We ran EAM (force field) on L11 PtCu in R-3m, no. 166 and found that its volume is 12.8 Å^3/atom.